{"formula": "gas-phase dissociative electron attachment e⁻ + n-C5H12 → nBu⁻ + CH3", "case": "parent molecule: pentane", "xc": "B2GP-PLYP-D3(BJ)//ωB97X-D3(BJ)", "remark": "not checked against measurements", "thermochemical threshold energy at 0 K [eV]": 3.78}
{"formula": "gas-phase silylation reaction CuCl + SiHCl₃ → Cu(SiCl₃) + HCl", "xc": "transition-state theory with Eckart tunneling on PW6B95-D3(BJ)//ωB97X-D3(BJ)", "remark": "not checked against measurements", "log10 of the rate constant in cm³ molecule⁻¹ s⁻¹ (100 °C, high-pressure limit)": -24.4, "log10 of the rate constant in cm³ molecule⁻¹ s⁻¹ (200 °C, high-pressure limit)": -21.9, "log10 of the rate constant in cm³ molecule⁻¹ s⁻¹ (300 °C, high-pressure limit)": -20.3, "log10 of the rate constant in cm³ molecule⁻¹ s⁻¹ (400 °C, high-pressure limit)": -19.1}